PBEsol on HSE06 geometries predicts that the (Zn_Ga–B_Ga) defect complex in wurtzite GaN (charge 0, spin 1/2, about C1 symmetry, nucleus: Ga with 4 N at 1.92 to 1.94 Å, 1.93 Å from the atom with the most spin) (remark: the isotropic part lacks core polarization) has an A_iso(⁶⁹Ga) of -82.1 MHz and a ⁶⁹Ga anisotropic hyperfine parameter b (A∥ = a + 2b) of -1.81 MHz.